crystal; system; method; remark; result
the gas-phase abstraction Rh(C2H4)2(acac) + OH → Rh(CH3C(O)CHC(CH2)O)(C2H4)2 + H2O; acac: acetylacetonate; ωB97M-V//ωB97X-D3(BJ); this method missed its lab check on activation energies; 298 K activation enthalpy for the doublet channel measured from the separated-reactant asymptote 2.0 kJ mol⁻¹
the gas-phase reaction PF3 + NH3 → PF2(NH2) + HF; -; r²SCAN-D4//PBE0-D3(BJ); "not checked against measurements; the barrier from the reactants' complex may be much higher"; one-step activation enthalpy at 298 K relative to the separated reactants 96.4 kJ mol⁻¹
gas-phase reaction Ru(dmpd)2 + H2 → Ru(dmpd)H + Hdmpd; dmpd: 2,4-dimethylpentadienyl; CCSD(T)//PBE0-D3(BJ); "not checked against measurements; the saddle lies below the separated products; oxidative addition wasn't searched"; one-step activation enthalpy at 298 K relative to the separated reactants 108.7 kJ mol⁻¹
gas-phase reaction SbH2(OSiMe3) → SbH + SiMe3(OH); -; ωB97M(2)//PBE0-D3(BJ); "not checked against measurements; the products need a change of spin"; Δ‡H at 298 K (one step) 203.9 kJ mol⁻¹
the gas-phase reaction BiH2(OtBu) → BiH2(OH) + Me2C=CH2; -; ωB97M-V//PBE0-D3(BJ); not checked against measurements; "Δ‡H at 298 K (one step) 237.4 kJ mol⁻¹; activation Gibbs energy ΔG‡ at 298 K and 1 bar for a single step 235 kJ mol⁻¹; activation Gibbs energy ΔG‡ at 500 K and 1 bar for a single step 234 kJ mol⁻¹; activation Gibbs energy ΔG‡ at 700 K and 1 bar for a single step 234 kJ mol⁻¹"
the gas-phase reaction SiH3(NMe2) + H2O → SiH2(NMe2)(OH) + H2; -; ωB97M(2)//PBE0-D3(BJ); "not checked against measurements; the barrier from the reactants' complex may be much higher"; one-step activation enthalpy at 298 K relative to the separated reactants 131.4 kJ mol⁻¹
gas-phase silylation Nb((CH3)3CN)(N(CH3)2)3 + Si2H6 → Nb((CH3)3CN)(N(CH3)2)2(SiH3) + SiH3N(CH3)2; -; ωB97M-V//ωB97X-D3(BJ); not checked against measurements; H(TS) − H(separated reactants) at 298 K on the singlet (S = 0) surface 46.1 kJ mol⁻¹
gas-phase reaction ZrCp2Me2 + H2O → ZrCpMe2(OH) + CpH; -; r²SCAN-D4//PBE0-D3(BJ); "not checked against measurements; the barrier from the reactants' complex may be much higher"; one-step activation enthalpy at 298 K relative to the separated reactants 76.5 kJ mol⁻¹
gas-phase reaction SiH2(NMe2)2 + HF → SiH2F(NMe2) + HNMe2; -; PBE0-D3(BJ); "not checked against measurements; the barrier from the reactants' complex may be much higher"; "one-step activation enthalpy at 298 K relative to the separated reactants -1.4 kJ mol⁻¹; ΔS_act at 298 K, 1 bar (one step, reactants at infinite separation) -156 J/(mol K)"
gas-phase reaction Zn(OiPr)2 + NH3 → Zn(NH2)(OiPr) + iPrOH; -; ωB97M-V//PBE0-D3(BJ); "not checked against measurements; the saddle lies below the separated products; the reactants first form a complex; the barrier from the reactants' complex may be much higher"; "one-step activation enthalpy at 298 K relative to the separated reactants -3.6 kJ mol⁻¹; one-step free-energy barrier at T = 298 K and p = 1 bar, measured from the isolated reactants 43 kJ mol⁻¹; one-step free-energy barrier at T = 500 K and p = 1 bar, measured from the isolated reactants 76 kJ mol⁻¹; one-step free-energy barrier at T = 700 K and p = 1 bar, measured from the isolated reactants 107 kJ mol⁻¹"
gas-phase formation of SiHI2CH3 and AlH(CH3)2 from SiH2I2 and Al(CH3)3 via ligand exchange; -; ωB97M-V//ωB97X-D3(BJ); not checked against measurements; H(TS) − H(separated reactants) at 298 K on the singlet (S = 0) surface 63.7 kJ mol⁻¹
gas-phase abstraction Si(CH3)3(N(CH3)2) + CH3 → Si(CH3)3(N(CH2)(CH3)) + CH4; -; PBE0-D3(BJ)//ωB97X-D3(BJ); the same calculation in ωB97M-V missed its lab check on activation energies; 298 K activation enthalpy for the doublet channel measured from the separated-reactant asymptote 16.2 kJ mol⁻¹
gas-phase reaction SiMeCl3 + H2O → SiCl3(OH) + CH4; -; r²SCAN-D4//PBE0-D3(BJ); "not checked against measurements; the barrier from the reactants' complex may be much higher"; one-step activation enthalpy at 298 K relative to the separated reactants 171.0 kJ mol⁻¹
gas-phase reaction Zr(NHtBu)(NMe2)3 → Zr(NH2)(NMe2)3 + Me2C=CH2; -; ωB97M(2)//PBE0-D3(BJ); not checked against measurements; Δ‡H at 298 K (one step) 282.5 kJ mol⁻¹
gas-phase reaction B(vinyl)Cl2 → BHCl2 + C2H2; -; CCSD(T)//PBE0-D3(BJ); not checked against measurements; Δ‡H at 298 K (one step) 253.6 kJ mol⁻¹
gas-phase reaction ZnH(NHtBu) → Zn + tBuNH2; -; r²SCAN-D4//PBE0-D3(BJ); not checked against measurements; Δ‡H at 298 K (one step) 240.7 kJ mol⁻¹